DFT results

When GePb3Sn2 (space group #156) is calculated with PET-OMAD-S (machine-learned potential) (remark: without LO-TO splitting), the highest Γ-point phonon frequency is 191 cm⁻¹.

We ran MACE-MPA-0 (machine-learned potential) on BaCa2O3 (space group #71) (on the lattice of BaSr2O3) (remark: without LO-TO splitting) and found that its highest Γ-point phonon frequency is 312 cm⁻¹.

We ran DFT-PBEsol on ordered In0.5Ga0.5P0.25Sb0.75 (space group #156) (on the lattice of In2Ga2AsSb3) (remark: without LO-TO splitting) and found that its highest Γ-point phonon frequency is 297 cm⁻¹.

We ran PET-OMat-S (machine-learned potential) on YCu3P (space group P4mm) (remark: without LO-TO splitting) and found that its highest Γ-point phonon frequency is 324 cm⁻¹.